Task: estimate the SCAN result for α-boron suboxide.
Answer: heat of formation -0.76 eV per atom

In the lab, BeH2 (amorphous) shows a formation enthalpy of -19 kJ/mol, or -0.0656 eV/atom.
Task: estimate the r2SCAN+rVV10 result for α-beryllium hydride (Ibam, No. 72).
Answer: heat of formation -0.10 eV per atom

In the lab, V5Ge3 (I4/mcm) shows a formation enthalpy of -331.8 kJ/mol (tetragonal, 298 K).
Q: What does r2SCAN+D3 give for V5Ge3 (I4/mcm, No. 140)?
A: The heat of formation is -0.45 eV per atom.

In experiments on CaCO3 (R-3c), the formation enthalpy is -1206.9 kJ/mol (calcite, 298 K).
Q: What does rev-vdW-DF2 give for calcite (calcium carbonate)?
A: The heat of formation is -2.40 eV per atom.

As measured, NiF2 (P42/mnm) has a formation enthalpy of -651.5 kJ/mol (298 K).
Q: What does vdW-DF-cx give for rutile nickel(II) fluoride (P42/mnm, No. 136)?
A: The heat of formation is -1.69 eV per atom.

Q: What does optB88-vdW give for V4KO10 (Cmcm, No. 63)?
A: The heat of formation is -2.58 eV per atom.

Experimentally, ZnAl2O4 (Fd-3m) has a formation enthalpy of -2067 kJ/mol (cubic).
Task: estimate the MS2 result for ZnAl2O4 spinel (Fd-3m).
Answer: heat of formation -2.72 eV per atom

Q: What does HSE06+D3 give for Li2GeO3 (Cmc21)?
A: The heat of formation is -2.11 eV per atom.

Measurements on MgS (Fm-3m) find a formation enthalpy of -346 kJ/mol (298.15 K).
Task: estimate the PBE result for zinc-blende magnesium sulphide.
Answer: heat of formation -1.43 eV per atom

As measured, LaOCl (P4/nmm) has a formation enthalpy of -1011 kJ/mol.
Q: What does PBEsol give for tetragonal lanthanum oxychloride?
A: The heat of formation is -3.25 eV per atom.

Task: estimate the r2SCAN+D3 result for Sn2P2S6 (Pc).
Answer: heat of formation -0.43 eV per atom

Task: estimate the HSE06+D3 result for ZnCs2Ge3Se8 (P212121, No. 19).
Answer: heat of formation -0.76 eV per atom

Q: What does r2SCAN+rVV10 give for 9R-barium ruthenate?
A: The heat of formation is -2.10 eV per atom.

Experiment gives WO2 (P21/c) a formation enthalpy of -570 kJ/mol, or -1.97 eV/atom (298 K).
Task: estimate the revPBE+D3 result for monoclinic WO2 (P21/c).
Answer: heat of formation -1.78 eV per atom

Measurements on MnS (F-43m) find a formation enthalpy of -47.6 kcal/mol, or -1.03 eV/atom (β, sphalerite, 298 K).
Task: estimate the RPBE result for beta-MnS (F-43m).
Answer: heat of formation -0.71 eV per atom

Task: estimate the PBE0 result for CuBaB2O5 (C2, No. 5).
Answer: heat of formation -2.35 eV per atom